Simulation summary

compound; symmetry; system; functional; remark; result
porous organosilicate glass (SiCOH) with two methyl groups to three Si (modelled as Si27C18O45H54); -; reaction Si-O + HF → Si-F + H-O of one molecule with one Si-O bond, at one 1.62 Å bond picked as typical, with the attacked Si bonded to 3 O and 1 C, and the leaving O to 2 Si at an angle of 141° to the bond; rev-vdW-DF2 on r2SCAN+rVV10 geometries; "the same calculation in r2SCAN+rVV10 missed its lab check on reaction energies; the glass is a bond-switching model"; reaction energy (from the free gas and the empty glass, negative if favourable) -0.09 eV
perovskite CaTiO₃:Sn (4 Sn_Ti per 8 f.u.); -; one quasirandom arrangement, vanishing stress tensor, sp. gr. P1, pseudocubic directions labeled so that a ≤ b ≤ c; r2SCAN+rVV10; "not checked against measurements; the cell is polar, so this may be a frozen ferroelectric's response; includes local shifts around the defects"; ionic polarization from formal charges 5.7 μC/cm²
TiO₂ in the rutile structure; -; (110) film clamped to the lattice of RuO2, space group Cmm2, the ideal rutile cell's axes a ≤ b, single domain at 0 K and fixed strain; r2SCAN+rVV10 with PBEsol's Born charges and ε∞; "this method missed its lab check; the cell is polar, so this may be a frozen ferroelectric's response; undoped rutile TiO2 comes out much too soft"; "lowest principal static permittivity 92.8; middle principal static permittivity 95.2; highest principal static permittivity 172"
loss of one H atom from adsorbed CH₂C(O)CHC(CH)O to the Ru(101̄1) surface, leaving CH₂C(O)CHC(C)O* and H*; -; -; rev-vdW-DF2; not checked against measurements; reaction energy (each species adsorbed separately) -0.41 eV
hexagonal La₂O₃; -; Ni_La center, energetically preferred configuration in each charge state; r2SCAN; not checked against measurements; "relaxation volume (charge -2, Fermi level at the valence band top) 2.2 Å³; relaxation volume (charge -2, Fermi level at the conduction band bottom) 1.7 Å³"
protolytic elimination of HF from MoF₆ + HCl to form MoClF₅ in the gas phase; -; -; PBE0-D3(BJ)//ωB97X-D3(BJ); "the same calculation in ωB97M-V missed its lab check on activation energies; part of the path wasn't followed, so the barrier may be higher"; activation enthalpy at 298 K (from separated reactants, singlet path) 84.5 kJ/mol
gaseous ZrHCl; -; name: chlorohydridozirconium; CCSD(T)//ωB97X-D3(BJ); "not checked against measurements; spin-contaminated"; vertical electron affinity 1.07 eV
amorphous In-Ga-Zn oxide (In:Ga:Zn = 1:2:1); -; "O atom (bonded to 1 In and 2 Ga; 3.53 Å from the defect) at an O vacancy (charge 0; the missing O was bonded to 1 Ga and 3 Zn; nearest metals Zn at 1.5 Å, Zn at 1.6 Å, Zn at 1.6 Å, Ga at 2.7 Å and In at 3.5 Å)"; r2SCAN; "such values missed their lab check; a learned potential made the glass"; "quadrupole coupling C_Q of ¹⁷O 6.12 MHz; field-gradient asymmetry η 0.35"
gaseous MnO(OH); -; name: hydroxooxomanganese; CCSD(T)//ωB97X-D3(BJ); not checked against measurements; "vertical ionization energy 9.96 eV; adiabatic ionization energy 9.36 eV; vertical electron affinity 1.98 eV; adiabatic electron affinity 2.10 eV; anion vertical detachment energy 2.28 eV"
Ti–Ru pair (neutral atoms, isolated); -; zero of energy at infinitely separated atoms, lowest electronic state obtained; scalar-relativistic LDA; not checked against measurements; "interaction energy (0.6 Å apart) 922.9 eV; interaction energy (0.7 Å apart) 518.1 eV; interaction energy (0.8 Å apart) 287.8 eV; interaction energy (0.9 Å apart) 162.6 eV; interaction energy (1 Å apart) 92.28 eV; interaction energy (1.1 Å apart) 50.93 eV"
amorphous In-Zn oxide (In:Zn = 1:5); -; Zn atom (bonded to 4 O at 1.94 to 2.12 Å), defect-free, quenched sample 1; HSE06 on r2SCAN geometries; "such values missed their lab check; a learned potential made the glass"; quadrupole coupling C_Q of ⁶⁷Zn 38.2 MHz
amorphous hydrogenated silicon carbonitride (a-SiCN:H) containing 39 at.% hydrogen (Si₃₆N₂₂C₂₈H₅₄ model); -; one CO molecule, at rest in the lowest-energy site of one cell, centered 2.79 Å from the nearest atom of the pristine glass, shortest contact C–H 2.69 Å; r2SCAN+rVV10; "the glass is a bond-switching model; for the intact gas, which may also react with the glass"; "Bader charge of the molecule -0.02 e; bond length in the molecule 1.137 Å; largest displacement of an atom of the glass 0.05 Å; strain energy of the glass 0.00 eV"
ZnSe; F4̄3m; Shockley partial of 90° character, Burgers vector 1/6⟨112⟩, line along ⟨110⟩, glide plane (111), core structure: glide set, unreconstructed, dipole array with cores 19 Å apart; r2SCAN; not checked against measurements; "shortest Zn-Se bond (at the Zn core) 2.34 Å; longest Zn-Se bond (at the Zn core) 2.64 Å"
gas-phase reaction Si(NHiPr)(NMe2)3 → Si(NMe2)3 + NHiPr; -; -; a collision-limit estimate on ωB97M-V//PBE0-D3(BJ); not checked against measurements; "log10 of an upper bound on the high-pressure rate constant in s⁻¹ (200 °C) -28.4; log10 of an upper bound on the high-pressure rate constant in s⁻¹ (300 °C) -19.7; log10 of an upper bound on the high-pressure rate constant in s⁻¹ (400 °C) -13.6"
w-AlN:La with La at 16.7% of cation sites, filling adjacent (0001) cation layers successively; -; no external stress, supercell composition Al₄₀La₈N₄₈; r2SCAN; not checked against measurements; "lattice constant a 3.228 Å; lattice constant c 5.297 Å"
model 2 of the a-SiO₂/a-InGaZnO₄ interface with a nearby oxygen vacancy; -; mixed Ga/In/Zn coordination (1/1/2), 5.2 Å inside a-InGaZnO₄ from interface 1, E_F at the top of the a-InGaZnO₄ valence band, μ set by molecular O₂; HSE06; "one site in one model; a nearby site is lower; a lower state of another sort isn't counted; not converged with the cell's size; a lower structure may be missing; not checked against measurements"; formation energy (charge +2) -1.55 eV